First-principles data

Si-terminated CoSi2(111)/N-terminated TaN(0001) (WC type) coincidence interface with Mo on the Co site, 0.86 nm² of interface per solute atom, surface cell ratio 7:12, relative rotation 10.9°, residual TaN strain -2.2% / -2.2% by r²SCAN (remark: not checked against measurements; an idealized interface, with no sites tried inside the TaN; a lower structure may exist; the clean interface may be only metastable; the conductor would break within itself first; the fracture surfaces are metastable) => free-surface segregation energy from its most stable form, off the lattice sites beside an empty Co site, in bulk CoSi2 (negative if bound) (solute on the CoSi2 fracture surface) -0.76 eV